{"formula": "low-cristobalite SiO2(101) (single-silanol coverage: 4.9 nm⁻²)", "case": "band of the Si-O stretch of OH bonded to Si (mixed with the bend of OH bonded to Si; motion of the slab's own bonds; the lower in wavenumber of 2 such; 2 modes per cell) at the reacting site before the step O-SiMe3* + ZrCp(NMe2)3 → O-Zr(C5H5)(NMe2)2* + SiMe3(NMe2) (earlier: SiMe3(NMe2) binds at O-H and loses NMe2 as HNMe2), cell covering 1.6 square nanometres", "xc": "rev-vdW-DF2", "remark": "not checked against measurements", "infrared intensity (per cell, field normal to the surface) [km/mol]": 180}